the reactant complex of the gas-phase abstraction IrH(CO)4 + Cl → Ir(CO)4 + HCl, doublet by ωB97X-D3(BJ) → Ir–H distance (bond broken in the reaction) 1.61 Å, bond order (Mayer) of the Ir–H bond broken on going from reactants to products 0.78, separation of the chlorine and hydrogen atoms between which the reaction forms a bond 2.96 Å, Mayer bond order of the new Cl–H bond made by the reaction 0.00
bimolecular gas-phase exchange IrH3F3 + SiH4 → IrH4F2 + SiH3F by ωB97X-D3(BJ) (remark: a species has a lower, rearranged form) → newly formed Ir–H bond distance in product 1 1.64 Å, MBO(Ir–H) for the new bond in the first product 0.79, Hirshfeld partial charge on the Ir atom of the first product 0.41 e